DFT results

At the DFT-r2SCAN level, Cd6BeCoCr16S32 in P3m1 shows a heat of formation of -1.0 eV/atom.

According to DFT-r2SCAN, CSn2 in P-3m1, #164 has a heat of formation of 0.1 eV/atom.

At the DFT-r2SCAN level, AgPt in P63/mmc, #194 shows a heat of formation of -0.1 eV/atom.

At the DFT-r2SCAN level, Ti4O3N2 in C2/m shows a heat of formation of -2.6 eV/atom.

According to r2SCAN+rVV10, Ag3ScO3 in P21/m has a heat of formation of -1.5 eV/atom.

According to DFT-HSE06, V(PO4)F (vanadium fluorophosphate) in C2/c, #15 has a heat of formation of -2.6 eV/atom.

At the r2SCAN+rVV10 level, O4Se2TeZn3 in P21, #4 shows a heat of formation of -1.0 eV/atom.

According to vdW-DF3-opt2, AgCuS2Sb2Te2 in Pmn21, #31 has a heat of formation of -0.1 eV/atom.

According to r2SCAN+rVV10, GeLa2Te4 in Cmcm, #63 has a heat of formation of -1.3 eV/atom.

According to r2SCAN+rVV10, CoMoSe4 in P-3m1, #164 has a heat of formation of -0.5 eV/atom.

At the DFT-r2SCAN level, Nb2V5Cu3 in P3m1 shows a heat of formation of 0.0 eV/atom.

According to DFT-r2SCAN, Al3B2 in P-3m1 has a heat of formation of 0.0 eV/atom.

According to DFT-r2SCAN, Si3W4 in P4/nmm, #129 has a heat of formation of -0.2 eV/atom.

At the DFT-r2SCAN level, Ca3Cu2Ru in Pnma, #62 shows a heat of formation of 0.0 eV/atom.

At the DFT-r2SCAN level, Co2Mn2N8PSi3 in P-4, #81 shows a heat of formation of -0.7 eV/atom.

At the DFT-r2SCAN level, Lu2O6Ru in Pbca, #61 shows a heat of formation of -2.6 eV/atom.